First-principles data

## hexagonal graphite (C), +1.5% (0001) biaxial strain, out-of-plane dimension fixed
GFN1-xTB (tight binding) results
strain energy Es: 17.26 meV per atom
mean biaxial stress (tension positive): 20.76 GPa

## wurtzite AlN, under uniaxial strain of +1.5% in the [11-20] direction, other dimensions fixed
PBE+D3 results
strain energy Es: 2.748 meV per atom
uniaxial normal stress (compression negative): 5.540 GPa

## Mg2SrN2 [P-3m1], uniaxial strain ∥ [11-20]: +0.8%
DFT-PBEsol results
strain energy Es: 0.455 meV per atom
uniaxial normal stress (compression negative): 1.331 GPa

## B3 ZnO, biaxial ε∥ = +1.5%, (111) plane
Tersoff (force field) results
strain energy Es: 3.652 meV per atom
mean biaxial stress (tension positive): 3.317 GPa

## BN [P-6m2], biaxial ε∥ = -4.5%, (0001) plane
optB88-vdW results
strain energy Es: 137.6 meV per atom
mean biaxial stress (tension positive): -60.81 GPa

## YB6 [Pm-3m], +4.5% (001) biaxial strain, out-of-plane dimension fixed
PET-MAD-S 1.6 (machine-learned potential) results
strain energy Es: 51.59 meV per atom
mean biaxial stress (tension positive): 17.40 GPa

## rock salt BaS, biaxial ε∥ = +1.5%, (111) plane
DFT-PBEsol results
strain energy Es: 2.849 meV per atom
mean biaxial stress (tension positive): 1.048 GPa

## B2AsSb [P-4m2], -1.5% biaxial strain in the (001) plane
DFT-PBEsol results
strain energy Es: 5.868 meV per atom
mean biaxial stress (tension positive): -4.020 GPa